Simulation summary

Crystal & Case & Functional & Remark & ΔE_B(Zn 2p3/2) relative to the substrate line [eV] & ΔBE_initial(Zn 2p3/2) vs. substrate peak [eV] \\
\hline
hydroxylated wurtzite ZnO(0001) surface with 5.6 OH per nm² in bridge sites & surface Zn atom (bonded to 4 O, and to O of the adsorbate; 1.1 Å below the adsorbate-free surface's top heavy atom; one of 2 alike) beside the adsorbed product of the step OH* + EtOH → OEt* + H2O, coverage 0.92 × 10¹⁴ cm⁻² & r2SCAN ΔSCF on r2SCAN+rVV10 geometries & the slab has an unscreened polarization field; the slab's own field lowers the top's lines by roughly 0.2 eV against the substrate's; the product may have lower forms & 0.41 & 0.12 \\